DFT results

According to DFT-r2SCAN, monoclinic (P21/c) HfO2 with Cr on 6.25% of the cation sites and compensating vacancies on 1.56% of the O sites (stress-free, one quasi-random Hf30Cr2O63 cell) (remark: not checked against measurements) has a shortest lattice parameter of the pseudocubic cell of 5.110 Å, a length of the middle pseudocubic axis of 5.151 Å and a largest of the three pseudocubic cell lengths of 5.303 Å.
At the DFT-r2SCAN level, an O atom (bonded to 1 In and 2 Ga at 1.87 to 2.20 Å) in amorphous InGaZnO4 of low density (5.24 g/cm³) (defect-free, quenched sample 5) (remark: such values missed their lab check; a learned potential made the glass) shows a ¹⁷O quadrupole coupling constant (C_Q) of 6.68 MHz and a η_Q of 0.53.
According to PBE0-D3(BJ)//ωB97X-D3(BJ), the gas-phase ion-pair formation e⁻ + GeEt3 → GeEt2⁻ + C2H5⁺ + e⁻ (remark: not checked against measurements) has a minimum energy thermochemically required for the reaction at 0 K of 9.45 eV.
At the ωB97M-V//ωB97X-D3(BJ) level, the gas-phase dissociative electron attachment e⁻ + TiCpMe → TiMe + Cp⁻ (remark: not checked against measurements) shows a minimum energy thermochemically required for the reaction at 0 K of 2.54 eV.
At the DFT-PBEsol level, ZrO₂ with the monoclinic P21/c structure, Zn acceptors on 3.12% of the cation sublattice, O-site vacancies (1.56%) providing charge compensation (stress-free, one quasi-random Zr31ZnO63 cell) (remark: not checked against measurements) shows a shortest lattice parameter of the pseudocubic cell of 5.133 Å, a length of the middle pseudocubic axis of 5.200 Å and a largest of the three pseudocubic cell lengths of 5.299 Å.
At the RPBE//rev-vdW-DF2 level, Ru(0001) bearing an acac adlayer (1.02 nm² cell, acac: acetylacetonate) (remark: not checked against measurements; a forced packing, past saturation) shows a mean formation energy per adsorbate at 5.9 per nm², referenced to CH₄(g), H₂O(g) and H₂(g) of 8.22 eV.
According to HSE06-D3(BJ)//r2SCAN+rVV10, imidazole adsorbed on amorphous Al₂O₃ surface with an OH density of 7.2 nm⁻² (1.11 nm² cell) (remark: not checked against measurements; one patch of a glass that a learned potential made; the slab has a lower form) has an adsorption energy for molecular (undissociated) adsorption, negative if favorable of -1.52 eV.
At the harmonic transition-state theory on optB88-vdW//rev-vdW-DF2 level, the reaction Al(acac)(CH3)* → Al(acac)* + CH3* on Rh(111) (acac: acetylacetonate) (remark: the same calculation in rev-vdW-DF2 missed its lab check on barriers) shows a lg(k_fwd/s⁻¹) at 200 °C of 5.3, a lg(k_fwd/s⁻¹) at 300 °C of 6.6, a lg(k_fwd/s⁻¹) at 400 °C of 7.4 and a log₁₀(k_−1/s⁻¹), reverse step, per site with θ = 1 for each reacting adsorbate, T = 300 °C of 8.1.
At the CCSD(T)//ωB97X-D3(BJ) level, the gas-phase dissociative ionization e⁻ + BHMe → BMe⁺ + H + 2 e⁻ (remark: not checked against measurements) shows a minimum energy thermochemically required for the reaction at 0 K of 11.90 eV.
At the LAK on r2SCAN geometries level, a Ga atom (bonded to 5 O; 2.57 Å from the defect) at an O vacancy (charge +2; the missing O was bonded to 1 In and 2 Ga; nearest metals Ga at 2.3 Å, Ga at 2.3 Å, Ga at 2.6 Å, Ga at 2.8 Å and In at 3.1 Å) in amorphous indium-gallium oxide (1:1 In:Ga) (remark: such values missed their lab check; a learned potential made the glass) shows a gallium-71 quadrupolar coupling C_Q of -23.8 MHz.
At the HSE06 + Boltzmann transport with a constant mean free path level, ZnZr₅Sb₃ (P6₃/mcm, No. 193) (r2SCAN structure) (remark: the same calculation in r2SCAN missed its lab check) shows a weak-field ordinary Hall coefficient at 295 K with the magnetic field along the a axis of 9.95 ×10⁻¹⁰ m³/C, a low-field ordinary R_H (295 K, H ∥ c) of -22.8 ×10⁻¹⁰ m³/C and a direction-averaged ordinary low-field Hall coefficient R_H at 295 K (negative for electrons) of -0.976 ×10⁻¹⁰ m³/C.
At the transition-state theory on ωB97M-V//r2SCAN+rVV10 level, the reaction O-H* + MoO2Br2 → O-MoO2Br* + HBr on a-WO₃ with 4.1 OH/nm² (W native oxide model) (1.46 nm² cell, gas at 10 Pa) (remark: r2SCAN+rVV10 missed its lab check on sticking probabilities; one patch of a glass that a learned potential made) shows a base-10 logarithm of the per-site net rate in s⁻¹ at 150 °C, assuming no competing reactions of -1.2, a base-10 logarithm of the per-site net rate in s⁻¹ at 250 °C, assuming no competing reactions of -1.2, a base-10 logarithm of the per-site net rate in s⁻¹ at 350 °C, assuming no competing reactions of -1.2 and a base-10 logarithm of the per-site net rate in s⁻¹ at 450 °C, assuming no competing reactions of -1.2.
At the r2SCAN ΔSCF level, a Zn atom (neighbours O at 1.90, 1.98 and 2.15 Å; H at 1.62 Å; nearest metal Ga at 2.63 Å; 1.62 Å from the defect) at an O vacancy holding one H (charge -1; as H on metal; the missing O was bonded to 2 In, 1 Ga and 1 Zn; nearest metals In at 2.1 Å, Zn at 2.1 Å, Ga at 2.1 Å, In at 2.2 Å and Zn at 3.3 Å) in amorphous multicomponent oxide with In, Ga and Zn cations in a mole ratio of 2:1:3 (remark: not checked against measurements; a learned potential made the glass; metals trap two of the electrons, and in HSE06 such forms are almost never as stable as charge +1; includes a lasting rearrangement of the glass; without the cell's charged background, about 0.2 eV higher per unit of positive charge) shows a Zn 2p XPS binding energy shift vs. the mean over Zn atoms in the defect-free film of 0.60 eV.
At the DFT-r2SCAN level, Nb5Ga4 (P63/mcm) shows a unit-cell edge length a of 7.958 Å and a unit-cell parameter c of 5.438 Å. As measured, it has a = 7.963, c = 5.411 Å (Ga4Ti5 type).
According to CCSD(T)//ωB97X-D3(BJ), the gas-phase ion-pair formation e⁻ + RhMeF → RhF⁻ + CH3⁺ + e⁻ (remark: not checked against measurements; a ground state's spin is unsure) has a minimum energy thermochemically required for the reaction at 0 K of 10.72 eV.
At the DFT-r2SCAN level, wurtzite-structure AlN with 33.3% of its cation sites occupied by Sc ((0001) film at -1% biaxial strain, one quasi-random Al32Sc16N48 cell, single domain) (remark: not checked against measurements) shows a piezoelectric constant e33 of 2.06 C m⁻², a piezoelectric constant e31 of -0.74 C m⁻², a piezoelectric constant e15 of -0.30 C m⁻² and an effective thin-film piezoelectric coefficient e31,f of -1.88 C m⁻².
At the scalar-relativistic r2SCAN level, a neutral Na atom interacting with a neutral Nb atom in vacuum (lowest electronic state found, classical scattering by the repulsive part of the potential, by centre-of-mass energy) (remark: not checked against measurements) shows a transport cross-section σ_tr at E = 100 eV of 3.46 Å², a transport cross-section σ_tr at E = 300 eV of 1.90 Å², a transport cross-section σ_tr at E = 1000 eV of 0.949 Å² and a transport cross-section σ_tr at E = 3000 eV of 0.441 Å².
According to B2GP-PLYP-D3(BJ)//ωB97X-D3(BJ), the gas-phase dissociative electron attachment e⁻ + InMe(NiPr2) → In(NiPr2)⁻ + CH3 (remark: not checked against measurements) has a minimum energy thermochemically required for the reaction at 0 K of 0.59 eV.
At the optB88-vdW//rev-vdW-DF2 level, Rh(cyclo[CCHCHCHCH]) adsorbed on Si-terminated MnP-type RhSi(011) (axes b < a < c) (remark: the same calculation in rev-vdW-DF2 missed its lab check) shows a formation energy relative to Rh(s), CH₄(g) and H₂(g) of 5.11 eV.
According to DFT-r2SCAN, AlRu (Pm-3m, No. 221) (in shear on (123) along [11-1], other stresses relaxed) (remark: run without spin, though a magnetic state lies lower at the highest stress; past the first instability in r2SCAN) has a volumetric strain at a shear strain of 21% of 2.3 %, a volumetric strain at a shear strain of 24.5% of 3.0 %, a volumetric strain at a shear strain of 26% of 3.4 %, a volumetric strain at a shear strain of 28% of 3.9 % and a volumetric strain at a shear strain of 31.5% of 4.7 %.
According to DFT-PBEsol, P randomly substituted for Ir in Ir (Fm-3m, No. 225) (2.9 per 100 lattice sites) has a typical nearest-neighbor distance d(P–P) of 4.56 Å, a typical d_NN(P→Ir) of 2.42 Å and a typical nearest-neighbor distance d(Ir–Ir) of 2.69 Å.
At the rev-vdW-DF2//r2SCAN+rVV10 level, SiHMe3 adsorbed on Si(100)-(2×1), with one F on each dimer atom (coverage 0.85 per nm², intact) (remark: not checked against measurements; at best metastable, as a reacted form is lower in r2SCAN+rVV10) shows an adsorbate binding energy E_b (more negative = stronger binding) of -0.38 eV.
According to DD-PBE0 on HSE06 geometries, the Ge vacancy in alpha-quartz GeO₂ (charge -3, spin 1/2, about C1 symmetry, nucleus: O with 2 Ge at 1.73 to 1.89 Å, part of the defect, 3.89 Å from the atom with the most spin) (remark: this charge is never the stable one) has a ¹⁷O isotropic hyperfine coupling constant of 0.04 MHz, an axial component of the ¹⁷O hyperfine tensor, (A∥ − A_iso)/2 of -0.16 MHz, a quadrupolar coupling constant χ of oxygen-17 of -6.20 MHz and a Voronoi spin population of the atom of 0.000 electrons.
According to r2SCAN+rVV10, a free-standing (001) film of 2 cation layers cut from polar orthorhombic (Pca21) Hf0.5Zr0.5O2 (polar axis c, Hf and Zr in alternate planes, with 1 × (OH⁻ added on the positive face and H⁺ added on the negative face) per 26 Å² cell) (remark: not checked against measurements; it may have no barrier to the lower form; only metastable) has a ⟨M–O⟩ bond length of 2-coordinated O at the negative polar (P⁻) termination of 1.98 Å, an average Bader charge of O bonded to 2 cations at the negative polar face of -1.23 e, a ⟨M–O⟩ bond length of 3-coordinated O at the negative polar (P⁻) termination of 2.14 Å, an average Bader charge of O bonded to 3 cations at the negative polar face of -1.33 e, a ⟨M–O⟩ bond length of 4-coordinated O at the negative polar (P⁻) termination of 2.15 Å and an average Bader charge of O bonded to 4 cations at the negative polar face of -1.33 e.
At the rev-vdW-DF2//r2SCAN+rVV10 level, the reaction Ga(OCH3)* + F* + CH3OH(g) → Ga(OCH3)2* + HF(g) at a top Ga atom (originally bonded to 3 F and 2 O) on fluorinated β-Ga₂O₃(010) with 11.6 F/nm² (1.37 nm² cell) (remark: not checked against measurements; the surface is metastable, as it has a lower form) shows a reaction energy of the ligand's uptake of -0.11 eV.
According to r2SCAN+rVV10, a free-standing (110) slab of monoclinic (P21/c) ZrO₂ with 8 cation layers (with 1 NH3 taken up on each face per 39 Å² cell) (remark: not checked against measurements; sensitive to the arrangement of H; the k-mesh can miss a band edge) has a bulk-referenced electron affinity (average of the two surfaces) of 0.73 eV.
According to ωB97M-V//ωB97X-D3(BJ), gaseous H2NCH2CH2NH2 (name: ethylenediamine) has a weight of N-centered 2p orbitals in the vertical-ionization hole orbital of 77 %, a weight of H-centered 1s orbitals in the vertical-ionization hole orbital of 11 %, a weight of N-centered 2s orbitals in the vertical-ionization hole orbital of 5 %, a weight of C-centered 2p orbitals in the vertical-ionization hole orbital of 5 % and a r_rms (ionized orbital, vertical ionization) of 1.7 Å.
At the DFT-HSE06 level, a substitutional As impurity at the Si site adjacent to F at an interstitial site in α-quartz SiO₂ (charge -1, spin 1/2, about C1 symmetry, nucleus: Si with 4 O at 1.59 to 1.63 Å, 3.04 Å from the atom with the most spin) (remark: this charge is never the stable one; the isotropic part lacks core polarization) shows a ²⁹Si isotropic hyperfine coupling constant of 8.41 MHz and an anisotropic ²⁹Si hyperfine constant b (A∥ = a + 2b) of 0.59 MHz.
At the RPBE//rev-vdW-DF2 level, cyclo-CH(SiH₂)CHCHCHCH/CoSi₂(110) (Co/Si termination) (remark: the same calculation in rev-vdW-DF2 missed its lab check) shows a formation energy taking SiH₄(g), CH₄(g) and H₂(g) as reference states of 6.06 eV.
At the optB88-vdW//rev-vdW-DF2 level, the reaction SiHCH₃(a) → SiCH₃(a) + H(a) on IrSi(011), Si termination, b < a < c axis convention (remark: not checked against measurements) shows an energy of reaction with all species adsorbed separately of 0.10 eV.
At the DFT-PBEsol level, O diffusion along the coincidence interface of Cu(111) with bcc Ta(110) (matched at 14:10 surface cells, rotated by 10.2°, Ta strained by 3.1% and -2.7%) (remark: the same calculation in r2SCAN missed its lab check; an idealized interface) shows an energy of O in the substitutional position above its ground-state configuration there of 1.01 eV and an energy difference between interstitial O and the most stable state of O there of 0.00 eV.
At the LC-ωPBE-D3(BJ)/SMD//B3LYP-D4 level, the Si–O bond-breaking reaction in the etching of SiO₂ by aqueous HF₂⁻ with NH₄⁺, modeled by the Si(OH)F₂-OSi(OH)₃ cluster (3 further explicit waters, etchant at 1 mol/L, its parts already together, associative path) (remark: this method missed its lab check; in ωB97M-V/SMD it lies below a neighboring minimum, so is no barrier from that side) shows a relative Gibbs energy of the third transition state (hydrogen transfer, 25 °C, separated reactants = 0) of -1.1 kJ/mol.